Calculated properties

Task: estimate the HSE06 result for AgYLaMg (110) in P4mm (10.6 Å thick).
Answer: density of states within about 0.2 eV of the Fermi level 0.622 states/eV per atom

Q: What does r2SCAN give for AlCu2Co (11-20) in R3m (5.2 Å thick) (remark: doubtful: it includes the strain energy of another functional's geometry)?
A: The surface energy is 1.65 J/m².

Q: What does r2SCAN give for AlPtCa (100) in P4/nmm (10.5 Å thick)?
A: The density of states within about 0.2 eV of the Fermi level is 0.561 states/eV per atom.

Task: estimate the LAK result for Ti7Cu3Al4 in P4mm (remark: doubtful: it includes the strain energy of another functional's geometry).
Answer: formation energy -0.25 eV per atom

Q: What does PBEsol give for CsTaAsPO8 in Cm?
A: The formation energy is -2.24 eV per atom.

Q: What does HISS give for a neutral vanadium-on-Fe antisite in FeMoV6 in Pm-3 (32-atom host supercell)?
A: The density of states within about 0.4 eV of the Fermi level is 0.793 states/eV per atom.

Task: estimate the SevenNet-0 (machine-learned potential) result for Al3NiMn2 in P4/mmm.
Answer: bulk modulus 143 GPa

Task: estimate the HSE06 result for a Sr atom occupying a Ca lattice site (Sr_Ca) in Al2CaO4 in P21/m (1 in every 4 substituted).
Answer: lattice constant a 5.567 Å, lattice constant b 3.784 Å, lattice constant c 7.121 Å, mean distance from the doped site to its 7 nearest neighbours 2.489 Å and change in volume per atom 1.894 %

Task: estimate the MACE-MPA-0 (machine-learned potential) result for Zn8PdCa3 (100) in C2/m (8.7 Å thick).
Answer: surface energy 0.76 J/m²

Task: estimate the r2SCAN result for the (10-10) surface of Sc4RuCu2Ga in R-3m (3.9 Å film).
Answer: surface energy 1.61 J/m²

Task: estimate the r²SCAN+D3(BJ) result for an In atom occupying a Ge lattice site (In_Ge) in Ba2GeP2 in P21/c (1 in every 8 substituted).
Answer: net spin moment of the cell 1 μB and largest spin moment on one atom 0.083 μB

Task: estimate the r²SCAN+SOC result for Br substituting for S in Sc4NS in C2/m (1 in 6).
Answer: density of states within about 0.4 eV of the Fermi level 0.646 states/eV per atom

Q: What does PBEsol+D3 give for Cd4TeSe2S in Pm (remark: doubtful: it includes the strain energy of another functional's geometry)?
A: The energy of mixing from Cd2SeS and Cd2TeSe in the P3m1 structure is 1.061 meV/atom.

Q: What does PBEsol give for Al5Cu (110) in Pmmm (6.7 Å thick)?
A: The surface energy is 0.94 J/m².

Task: estimate the PBEsol result for CoLiRb2Cl6 (11-20) in P-3m1 (10.3 Å thick).
Answer: ionization energy 5.66 eV

Task: estimate the SCAN+rVV10 result for Ga2B4As3Sb3 in P3m1.
Answer: calculated widest gap near the Fermi level 0.373 eV and calculated gap between filled and empty levels 0.373 eV